| Formula | System | Theory | Remark | Result |
|---|---|---|---|---|
| rutile-phase TiO2 containing 3 V and 1 Li in place of Ti atoms per 16 formula units | lowest arrangement found, stress-free, space group P1, the ideal rutile cell's axes a ≤ b | PBEsol | the same calculation in r2SCAN+rVV10 missed its lab check; functionals disagree on whether it's polar; the cell is polar, so this may be a frozen ferroelectric's response; undoped rutile TiO2 comes out much too soft | soft-mode frequency along a 61 cm-1; soft-mode frequency along b 61 cm-1; soft-mode frequency along c 90 cm-1; soft-mode share of the ionic permittivity along a 0.16; soft-mode share of the ionic permittivity along b 0.19; soft-mode share of the ionic permittivity along c 0.28 |
| perovskite KTaO3 with 6 Nb for Ta in 8 formula units | one quasi-random cell, stress-free, space group Cm, pseudocubic axes a ≤ b ≤ c | PBEsol | the same calculation in r2SCAN+rVV10 missed its lab check; the cell is polar, so this may be a frozen ferroelectric's response; one mode may be slightly unstable; the soft mode is very sensitive to the pseudopotentials | soft-mode frequency along a 153 cm-1; soft-mode frequency along b 153 cm-1; soft-mode frequency along c 75 cm-1; soft-mode share of the ionic permittivity along a 0.16; soft-mode share of the ionic permittivity along b 0.16; soft-mode share of the ionic permittivity along c 0.17 |
| (Bi + Ta)-doped rutile TiO2 (16-f.u. cell, Ti sites substituted with 1 Bi and 1 Ta) | lowest arrangement found, stress-free, space group C2, the ideal rutile cell's axes a ≤ b | LDA | the same calculation in r2SCAN+rVV10 missed its lab check; the rutile cell can't hold a distortion that may lower it; functionals disagree on how polar it is; the cell is polar, so this may be a frozen ferroelectric's response; undoped rutile TiO2 comes out much too soft | soft-mode frequency along a 28 cm-1; soft-mode frequency along b 28 cm-1; soft-mode frequency along c 48 cm-1; soft-mode share of the ionic permittivity along a 0.13; soft-mode share of the ionic permittivity along b 0.13; soft-mode share of the ionic permittivity along c 0.50 |
| perovskite SrHfO3:In,F (1 In_Hf + 1 F_O per 8 f.u.) | lowest arrangement found, stress-free, space group P1, pseudocubic axes a ≤ b ≤ c | r2SCAN+rVV10 | this method missed its lab check | soft-mode frequency along a 136 cm-1; soft-mode frequency along b 136 cm-1; soft-mode frequency along c 131 cm-1; soft-mode share of the ionic permittivity along a 0.11; soft-mode share of the ionic permittivity along b 0.11; soft-mode share of the ionic permittivity along c 0.14 |
| perovskite BaTiO3:La,Sc (1 La_Ba + 1 Sc_Ti per 8 f.u.) | one quasi-random cell, stress-free, space group R3m, pseudocubic axes a ≤ b ≤ c | LDA | the same calculation in r2SCAN+rVV10 missed its lab check; the cell is polar, so this may be a frozen ferroelectric's response | soft-mode frequency along a 75 cm-1; soft-mode frequency along b 75 cm-1; soft-mode frequency along c 75 cm-1; soft-mode share of the ionic permittivity along a 0.14; soft-mode share of the ionic permittivity along b 0.14; soft-mode share of the ionic permittivity along c 0.14 |
| (La + Sb)-doped rutile TiO2 (16-f.u. cell, Ti sites substituted with 1 La and 1 Sb) | lowest arrangement found, stress-free, space group P1, the ideal rutile cell's axes a ≤ b | PBEsol | the same calculation in r2SCAN+rVV10 missed its lab check; the rutile cell is partly reconstructed; the rutile cell can't hold a distortion that may lower it; the cell is polar, so this may be a frozen ferroelectric's response; undoped rutile TiO2 comes out much too soft | soft-mode frequency along a 68 cm-1; soft-mode frequency along b 68 cm-1; soft-mode frequency along c 56 cm-1; soft-mode share of the ionic permittivity along a 0.09; soft-mode share of the ionic permittivity along b 0.19; soft-mode share of the ionic permittivity along c 0.16 |
| perovskite BaTiO3 with 1 Ca for Ba and 1 Zr for Ti in 8 formula units | one quasi-random cell, stress-free, space group R3m, pseudocubic axes a ≤ b ≤ c | PBEsol | the same calculation in r2SCAN+rVV10 missed its lab check; the cell is polar, so this may be a frozen ferroelectric's response | soft-mode frequency along a 59 cm-1; soft-mode frequency along b 59 cm-1; soft-mode frequency along c 59 cm-1; soft-mode share of the ionic permittivity along a 0.31; soft-mode share of the ionic permittivity along b 0.31; soft-mode share of the ionic permittivity along c 0.31 |
| Sr-substituted rocksalt CaO (1 Sr_Ca per 16-f.u. cell) | stress-free, space group Im-3m, pseudocubic axes a ≤ b ≤ c | PBEsol | the same calculation in r2SCAN+rVV10 missed its lab check | soft-mode frequency along a 255 cm-1; soft-mode frequency along b 255 cm-1; soft-mode frequency along c 255 cm-1; soft-mode share of the ionic permittivity along a 0.86; soft-mode share of the ionic permittivity along b 0.86; soft-mode share of the ionic permittivity along c 0.86 |
| Ruddlesden-Popper Ba4Hf3O10 | (001) film at 0% biaxial strain, space group I4/mmm, the ideal Ruddlesden-Popper cell's axes a ≤ b | LDA | the same calculation in r2SCAN+rVV10 missed its lab check; its symmetry isn't settled; r2SCAN+rVV10 missed a lab check of how strain shifts anatase's soft mode | soft-mode frequency along a 103 cm-1; soft-mode frequency along b 103 cm-1; soft-mode frequency along c 118 cm-1; soft-mode share of the ionic permittivity along a 0.50; soft-mode share of the ionic permittivity along b 0.50; soft-mode share of the ionic permittivity along c 0.11 |
| Ruddlesden-Popper Sr5Ti4O13 with 1 Pb for Sr in 2 formula units | stress-free, space group P1, the ideal Ruddlesden-Popper cell's axes a ≤ b | LDA | the same calculation in r2SCAN+rVV10 missed its lab check; the cell is polar, so this may be a frozen ferroelectric's response | soft-mode frequency along a 67 cm-1; soft-mode frequency along b 85 cm-1; soft-mode frequency along c 174 cm-1; soft-mode share of the ionic permittivity along a 0.13; soft-mode share of the ionic permittivity along b 0.15; soft-mode share of the ionic permittivity along c 0.11 |
| anatase TiO2 co-doped with 1 Pb and 2 Ta on Ti sites per 16 formula units | lowest arrangement found, stress-free, space group P1, the ideal anatase cell's axes a ≤ b | LDA | the same calculation in r2SCAN+rVV10 missed its lab check; the cell is polar, so this may be a frozen ferroelectric's response | soft-mode frequency along a 239 cm-1; soft-mode frequency along b 239 cm-1; soft-mode frequency along c 264 cm-1 |
| coherent, periodic (001) multilayer of perovskite-phase BaTiO3 and CaTiO3 | 1 and 1 cation planes in turn, stress-free, space group Pmm2, pseudocubic axes a ≤ b | PBEsol | the same calculation in r2SCAN+rVV10 missed its lab check; the cell is polar, so this may be a frozen ferroelectric's response; its symmetry isn't settled | soft-mode frequency along a 150 cm-1; soft-mode frequency along b 172 cm-1; soft-mode frequency along c 133 cm-1; soft-mode share of the ionic permittivity along a 0.71; soft-mode share of the ionic permittivity along b 0.51; soft-mode share of the ionic permittivity along c 0.56 |
| perovskite BaTiO3 with 2 Na for Ba and 1 O vacancy in 8 formula units | lowest arrangement found, stress-free, space group Pm, pseudocubic axes a ≤ b ≤ c | r2SCAN+rVV10 | this method missed its lab check; the cell is polar, so this may be a frozen ferroelectric's response; its force constants are noisier than usual | soft-mode frequency along a 26 cm-1; soft-mode frequency along b 87 cm-1; soft-mode frequency along c 339 cm-1; soft-mode share of the ionic permittivity along a 0.78; soft-mode share of the ionic permittivity along b 0.14; soft-mode share of the ionic permittivity along c 0.37 |
| rutile TiO2 with 4 interstitial H and 1 Ti vacancy in 16 formula units | lowest arrangement found, stress-free, space group P1, the ideal rutile cell's axes a ≤ b | LDA | the same calculation in r2SCAN+rVV10 missed its lab check; the rutile cell can't hold a distortion that may lower it; the cell is polar, so this may be a frozen ferroelectric's response; undoped rutile TiO2 comes out much too soft | soft-mode frequency along a 77 cm-1; soft-mode frequency along b 77 cm-1; soft-mode frequency along c 84 cm-1; soft-mode share of the ionic permittivity along a 0.14; soft-mode share of the ionic permittivity along b 0.25; soft-mode share of the ionic permittivity along c 0.14 |
| NaTaO3 (perovskite) | (111) film at +2% biaxial strain, space group P21/c, pseudocubic axes a ≤ b ≤ c | r2SCAN+rVV10 | this method missed its lab check; its force constants are noisier than usual; r2SCAN+rVV10 missed a lab check of how strain shifts anatase's soft mode; the soft mode is very sensitive to the pseudopotentials | soft-mode frequency along a 74 cm-1; soft-mode frequency along b 74 cm-1; soft-mode frequency along c 54 cm-1; soft-mode share of the ionic permittivity along a 0.51; soft-mode share of the ionic permittivity along b 0.51; soft-mode share of the ionic permittivity along c 0.32 |
| GdScO3 (perovskite) | (111) film at 0% biaxial strain, space group Pnma, pseudocubic axes a ≤ b ≤ c | LDA | the same calculation in r2SCAN+rVV10 missed its lab check; functionals give different space groups; r2SCAN+rVV10 missed a lab check of how strain shifts anatase's soft mode | soft-mode frequency along a 117 cm-1; soft-mode frequency along b 161 cm-1; soft-mode frequency along c 161 cm-1; soft-mode share of the ionic permittivity along a 0.67; soft-mode share of the ionic permittivity along b 0.28; soft-mode share of the ionic permittivity along c 0.28 |
| perovskite SrHfO3 with 2 Nd for Sr and 1 Sr vacancy in 8 formula units | lowest arrangement found, stress-free, space group Pm, pseudocubic axes a ≤ b ≤ c | r2SCAN+rVV10 | this method missed its lab check | soft-mode frequency along a 91 cm-1; soft-mode frequency along b 132 cm-1; soft-mode frequency along c 261 cm-1; soft-mode share of the ionic permittivity along a 0.15; soft-mode share of the ionic permittivity along b 0.10; soft-mode share of the ionic permittivity along c 0.25 |
| halite-structure MgO with 1 Ge at Mg sites plus 1 Mg vacancy, 16 formula units per cell | lowest arrangement found, stress-free, space group I4/mmm, pseudocubic axes a ≤ b ≤ c | r2SCAN+rVV10 | this method missed its lab check | soft-mode frequency along a 354 cm-1; soft-mode frequency along b 354 cm-1; soft-mode frequency along c 422 cm-1; soft-mode share of the ionic permittivity along a 0.27; soft-mode share of the ionic permittivity along b 0.27; soft-mode share of the ionic permittivity along c 0.53 |
| a (100) superlattice of anatase TiO2 and SnO2 | 2 and 1 cation planes in turn, stress-free, space group Imma, the ideal anatase cell's axes | LDA | the same calculation in r2SCAN+rVV10 missed its lab check | soft-mode frequency along a 160 cm-1; soft-mode frequency along b 80 cm-1; soft-mode frequency along c 318 cm-1; soft-mode share of the ionic permittivity along a 0.11; soft-mode share of the ionic permittivity along b 0.11; soft-mode share of the ionic permittivity along c 0.45 |
| rocksalt MgO/BeO (001) superlattice | 2 and 1 cation planes in turn, stress-free, space group Cm, pseudocubic axes a ≤ b | PBEsol | the same calculation in r2SCAN+rVV10 missed its lab check; the rock-salt cell is probably only metastable; functionals give different forms of the rock-salt cell; functionals disagree on how polar it is | soft-mode frequency along a 235 cm-1; soft-mode frequency along b 235 cm-1; soft-mode frequency along c 331 cm-1; soft-mode share of the ionic permittivity along a 0.10; soft-mode share of the ionic permittivity along b 0.10; soft-mode share of the ionic permittivity along c 0.34 |
| rocksalt MgO/ZnO (001) superlattice | 1 and 1 cation planes in turn, stress-free, space group P4/mmm, pseudocubic axes a ≤ b | PBEsol | the same calculation in r2SCAN+rVV10 missed its lab check | soft-mode frequency along a 183 cm-1; soft-mode frequency along b 183 cm-1; soft-mode frequency along c 247 cm-1; soft-mode share of the ionic permittivity along a 0.21; soft-mode share of the ionic permittivity along b 0.21; soft-mode share of the ionic permittivity along c 0.55 |
| rocksalt MgO/ZnO (111) superlattice | 3 and 1 cation planes in turn, stress-free, space group R-3m, pseudocubic axes a ≤ b ≤ c | LDA | the same calculation in r2SCAN+rVV10 missed its lab check | soft-mode frequency along a 128 cm-1; soft-mode frequency along b 128 cm-1; soft-mode frequency along c 128 cm-1; soft-mode share of the ionic permittivity along a 0.12; soft-mode share of the ionic permittivity along b 0.12; soft-mode share of the ionic permittivity along c 0.12 |
| perovskite CaTiO3:Bi,Sc (1 Bi_Ca + 1 Sc_Ti per 8 f.u.) | one quasi-random cell, stress-free, space group P1, pseudocubic axes a ≤ b ≤ c | r2SCAN+rVV10 | this method missed its lab check; the perovskite cell's tilts and polarity may come from its cation order; functionals disagree on how polar it is; the cell is polar, so this may be a frozen ferroelectric's response | soft-mode frequency along a 113 cm-1; soft-mode frequency along b 102 cm-1; soft-mode frequency along c 129 cm-1; soft-mode share of the ionic permittivity along a 0.39; soft-mode share of the ionic permittivity along b 0.24; soft-mode share of the ionic permittivity along c 0.33 |
| 16-formula-unit rock-salt MgO supercell with 2 Ga_Mg and 2 Li_Mg | lowest arrangement found, stress-free, space group P4/mmm, pseudocubic axes a ≤ b ≤ c | LDA | the same calculation in r2SCAN+rVV10 missed its lab check | soft-mode frequency along a 179 cm-1; soft-mode frequency along b 275 cm-1; soft-mode frequency along c 275 cm-1; soft-mode share of the ionic permittivity along a 0.24; soft-mode share of the ionic permittivity along b 0.17; soft-mode share of the ionic permittivity along c 0.17 |